Within ωB97M-V/SMD//B3LYP-D4 with no outer waters, the aqueous conversion of [CeF3(OH)]⁻ (tetrahedral, doublet) to [CeF3(OH)(H2O)]⁻ (trigonal bipyramidal, doublet) (balanced by liquid water) (remark: not checked against measurements) is found to have a standard Gibbs energy change at 25 °C of 4.3 kJ/mol.
Tetrakis(dimethylamido)hafnium adsorbed on a full inhibitor layer of 3-hexyne (bound by hexyne → C6H9* + ½ H2; 3.0 per nm²) on clean Pt(111) (1.67 nm² cell) was studied in optB88-vdW//r²SCAN+rVV10 (remark: not checked against measurements), where its molecular adsorption energy (negative if bound) equals -0.96 eV.
The (01-11) facet of Al3Ni2 in P-3m1, #164 (outer planes as cut: Al/Al/Ni/Al at depths of 0.0/1.1/1.4/1.9 Å, axes: 4.0 × 4.0 × 4.9 Å) was studied in r²SCAN+rVV10//rev-vdW-DF2 (remark: not checked against measurements), where its surface energy (at mid-range chemical potentials) equals 2.24 J/m2.
Within PBEsol + dilute-defect thermodynamics with r²SCAN vibrations, Zr(Al) in zirconium trialuminide in I4/mmm, #139 (site of multiplicity 4 and symmetry mmm., D023 structure) (remark: not checked against measurements) is found to have a log10 of the equilibrium concentration per lattice site at 400 °C (stoichiometric crystal) of -19.7, a log10 of the equilibrium concentration per lattice site at 400 °C (0.2 at.% excess Al) of -29.8 and a log10 of the equilibrium concentration per lattice site at 400 °C (0.2 at.% excess Zr) of -10.8.
the reaction Se(SH)(g) → Se(g) + SH(g) was studied in CCSD(T)//ωB97X-D3(BJ) (remark: not checked against measurements), where its bond dissociation energy at 0 K equals 2.60 eV.
Within r²SCAN+rVV10, an isolated slab with 10 metal-atom layers built from bulk P42/nmc ZrO2 in the (100) orientation (indexed on a 3.6 × 3.6 × 5.2 Å cell, bare) (remark: not checked against measurements; it may have no barrier to the lower form; only metastable) is found to have a mean cation Bader charge in cation layer 1 (counted from the surface, mean of both faces) of 2.62 e, a mean cation Bader charge in cation layer 2 (counted from the surface, mean of both faces) of 2.66 e, a mean cation Bader charge in cation layer 3 (counted from the surface, mean of both faces) of 2.69 e, a mean cation Bader charge in cation layer 4 (counted from the surface, mean of both faces) of 2.69 e and a mean cation Bader charge in cation layer 5 (counted from the surface, mean of both faces) of 2.69 e.
Within HSE06 ΔSCF on r²SCAN geometries, a Ga atom (neighbours O at 1.83, 1.84 and 1.92 Å; H at 1.62 Å; nearest metal In at 3.08 Å; 1.62 Å from the defect) at an O vacancy holding two H (charge +2; as one H on metal and a hydroxyl; the missing O was bonded to 2 In and 1 Ga; nearest metals Ga at 1.8 Å, In at 2.1 Å, In at 3.0 Å, Ga at 3.7 Å and Ga at 3.7 Å) in glassy InGaZnO4 (remark: not checked against measurements; a learned potential made the glass; without the cell's charged background, about 0.2 eV higher per unit of positive charge) is found to have a core-level Ga 2p binding-energy shift (relative to its element's mean in the defect-free film) of 0.34 eV.
Within hybrid DFT (HSE06), Ni(i) in B4 zinc oxide (with the pure elements as reservoirs) (remark: a lower state may be missing; a hybrid suits this metal reservoir poorly; not checked against measurements) is found to have a formation energy with Fermi level in mid gap of 0.84 eV, a most stable charge with Fermi level in mid gap of 2 e, a formation energy with Fermi level at valence band top (charge +2) of -1.70 eV and a formation energy with Fermi level at valence band top (charge +1) of 0.60 eV.
The reaction N-H* + Ru(tmm)(CO)3 → N-Ru(CO)3(tmm·H)* (Ru(tmm)(CO)3 = tricarbonyl(trimethylenemethane)ruthenium) at a full inhibitor layer of methanesulfonic acid (bound by MeSO3H + NH2* → CH3SO3* + NH3; 3.4 per nm²), less one molecule per cell, on amorphous Si3N4 surface with 4.3 NH2 nm⁻² and 4.3 NH nm⁻² (1.16 nm² cell) was studied in r²SCAN+rVV10 (remark: one patch of a glass that a learned potential made; the slab has a lower form), where its reacting H-C distance at the transition state equals 1.36 Å, its reacting Ru-N distance at the transition state equals 2.27 Å, its reacting N-H distance at the transition state equals 1.32 Å and its reacting Ru-C distance at the transition state equals 3.26 Å.
the capture of a free electron by vapor-phase NiCl2(PH3) with dissociation to NiCl2⁻ + PH3 was studied in PBE0-D3(BJ)//ωB97X-D3(BJ) (remark: not checked against measurements), where its thermochemical threshold energy at 0 K equals -1.97 eV.
The reaction In (adatom) + Ga (top layer) → In (top layer) + Ga (adatom) (incorporation of an adatom) on GaN(10-10) surface without adsorbates (1.32 nm² cell) was studied in r²SCAN+rVV10 (remark: includes a rearrangement of the surface), where its mean length of the In atom's bonds to the host (as an adatom) equals 2.62 Å.
Ni substituting for one Al atom in the outermost atomic layer of Al-terminated Al3Ta(110) was studied in rev-vdW-DF2 (remark: this method missed its lab check on pure metals), where its substitution energy (Ni taken from ferromagnetic solid Ni, Al returned to solid Al) equals 0.45 eV and its segregation energy (from the like site 5.3 Å deep, negative if this site is favored) equals 0.23 eV.
Within optB86b-vdW, an R-stacked MoSe2(top)/WSe2(bottom) bilayer in the AbA CaC registry (sites lettered from the bottom, anions in capitals, strained to a common lattice) (remark: not checked against measurements) is found to have an electrostatic potential step (vacuum above minus below) of 11.0 mV, an interlayer shear mode of rigid layers of 16.0 cm-1 and an interlayer breathing mode of rigid layers of 27.1 cm-1.
Within r²SCAN-D4/SMD//B3LYP-D4, the rupture of the Si–N bond of Si(NH2)2F-NHSiH3 (a model cluster for silicon nitride) by a water molecule with the aid of the F⁻ anion in aqueous solution (3 further explicit waters, etchant at 1 mol/L, associative path) (remark: this method missed its lab check; probably overstates the barrier, as another protonated group would leave first; ωB97M-V's Si-N barriers are far below those from measured etch rates) is found to have a Gibbs energy barrier at 25 °C (largest rise from the reactants or any minimum reached first) of 58.9 kJ/mol and a log10 of the Eyring rate per bond in s⁻¹ (25 °C, 1 mol/L of etchant) of 2.5.
Within CCSD(T)//PBE0-D3(BJ), the gas-phase reaction Ir(hfac)(CO)2 → Ir(CO)2 + hfac (hfac: hexafluoroacetylacetonate) (remark: not checked against measurements; spin-orbit coupling is treated only roughly) is found to have a reaction enthalpy at 298 K of 456.2 kJ/mol.
Mn at the Σ = 9 (114)[1-10] symmetric tilt grain boundary in fcc Cu (substituting for Cu, 3.69 solute atoms per nm²) was studied in LDA + Landauer transport (remark: the same calculation in r2SCAN missed its lab check on pure metals' clean boundaries; a lower structure may exist; what a magnetic solute adds depends strongly on the functional; may not be converged), where its specific resistance added to the clean boundary's equals 0.129 fΩ m², its specific resistance equals 0.244 fΩ m², its mean electron reflection probability equals 21.7 % and its Landauer conductance per area equals 0.8899 ×10¹⁵ S/m².